DFT results

tetragonal BiAgCs₂I₄Br₂ [I4/mmm, no. 139] / PBEsol (remark: doubtful: the cell and its end members may not have kept one structure) / energy of mixing from Cs2AgBiBr6 and Cs2AgBiI6 in the Fm-3m structure 4.648 meV/atom